Simulation summary

compound; space group; case; method; remark; result
the reaction CH2CHCHCH* + O* → CHCHCHCH* + OH* on Ru(0001); -; -; harmonic transition-state theory on optB88-vdW//rev-vdW-DF2; the same calculation in rev-vdW-DF2 missed its lab check on barriers; "log10 of the forward rate constant in site⁻¹ s⁻¹ at 200 °C and unit coverages -3.4; log10 of the forward rate constant in site⁻¹ s⁻¹ at 300 °C and unit coverages -0.6; log10 of the forward rate constant in site⁻¹ s⁻¹ at 400 °C and unit coverages 1.4; base-10 logarithm of the per-site reverse rate constant in s⁻¹ at 300 °C and unit coverages 2.4"
hexagonal La2O3; -; Al incorporated on the La sublattice, in its lowest form at each charge; r2SCAN meta-GGA; "the supercell may bias an open shell's anisotropy; not checked against measurements"; "change in formation energy per unit tensile biaxial strain in the (001) plane for charge state +1 with the Fermi level at the valence band maximum 238 meV/%; strain derivative of the defect formation energy for uniaxial stress along [100] (tensile strain positive), charge state +1, E_F at the VBM, minimum over defect orientations 13 meV/%; upper limit over orientations of the formation energy vs. tensile strain slope, uniaxial stress along [100], charge +1, Fermi energy at the valence band edge 62 meV/%"
TiN(100) (clean surface); -; "reaction MoCl5 → MoCl4* + Cl* at a full inhibitor layer of hexafluoroacetylacetone (enol) (bound by Hhfac → C5HO2F6* + ½ H2; 2.8 per nm²), 1.78 nm² cell, gas at 10 Pa"; transition-state theory on rev-vdW-DF2//r2SCAN+rVV10; "not checked against measurements; an unconfirmed saddle; the adsorbed precursor is ionized, so this holds only at about one per cell; with estimated vibrations"; "Arrhenius activation energy E_a with the adsorbed state as initial state, T = 400 °C 1.41 eV; log10 of the rate constant from the adsorbed state in s⁻¹ at 400 °C 0.2; log10 of the forward rate per site in s⁻¹ at 400 °C, ignoring the reverse reaction -9.1"
reaction W((CH3)3CN)2(N(CH3)2)2(g) + 2 SiH4(g) → WSi2(s) + 2 CH3C(CH2)CH3(g) + 2 CH3NCH2(g) + 3 H2(g) + 2 NH3(g); -; -; ωB97M(2) with measured sublimation enthalpies and rev-vdW-DF2's formation energy of the solid; the same calculation in ωB97M-V missed its lab check; ΔH_r at 298 K 1.45 eV
NbOI2-type NbOBr2 monolayer; -; relaxed from a polar start; PBEsol with spin-orbit coupling; not checked against measurements; "valence band maximum relative to the vacuum above (at X) -5.645 eV; vacuum-aligned CBM at Y (top-side vacuum reference) -4.850 eV"
one O2 molecule on free-standing monolayer 1H-MoS2 with one S vacancy in the upper face; -; -; r2SCAN+rVV10; "r2SCAN+rVV10 missed its lab check on the few such cases measured; bonds of the sheet break open; one such state, which may not be the lowest"; energy relative to the free gas (dissociated and chemisorbed) -3.58 eV
trisilylamine adsorbed on bare monoclinic HfO2(-111); -; coverage 0.76 per nm², intact; RPBE-D3//r2SCAN+rVV10; "not checked against measurements; at best metastable, as a reacted form is lower in r2SCAN+rVV10"; energy of adsorption, negative when adsorption is favorable -1.28 eV
fluorinated bixbyite In2O3(111) with 3.4 F/nm²; -; reaction InH2* + F* + H2(g) → InH3* + HF(g) at a top In atom (originally bonded to 3 O and 3 F), 1.78 nm² cell; RPBE//r2SCAN+rVV10; "not checked against measurements; a state may be metastable"; reaction energy of the ligand's uptake 1.26 eV
HCOO adsorbed on Mo(110) with an O precoverage of 6.2 nm⁻²; -; 1.12 nm² cell; rev-vdW-DF2; this method missed its lab check on clean surfaces; "formation energy relative to H2O(g), CH4(g) and H2(g) 0.20 eV; change in E_ads with respect to the pristine surface (positive = less strongly bound) 0.35 eV"
a-InZnO (In:Zn = 5:1); -; "In atom (bonded to 5 O; 2.82 Å from the defect) at interstitial H (charge +1; as a hydroxyl; nearest metals In at 2.6 Å, In at 2.7 Å, In at 2.7 Å, In at 2.8 Å and In at 3.0 Å)"; r2SCAN meta-GGA; "not checked against measurements; a learned potential made the glass; without the cell's charged background, about 0.2 eV higher per unit of positive charge; with the core hole its sign may differ"; "initial-state indium 1s core-electron binding energy minus its mean value in the film without defects 0.48 eV; initial-state In 1s core-level binding energy shift relative to the same atom in the defect-free structure 0.23 eV"
a single Pt adatom on Pt(111) under 3% of biaxial compression; -; -; r2SCAN+rVV10; "this method missed its lab check on metal adatoms; the program warned about an electronic state"; adatom adsorption energy E_ads (gas-phase atom as zero, negative if bound) -4.642 eV
Ti6Ge5; Ibam; r2SCAN structure, axes c < a < b; LAK; -; G/A (ballistic) across (111) 0.408 ×10¹⁵ S/m²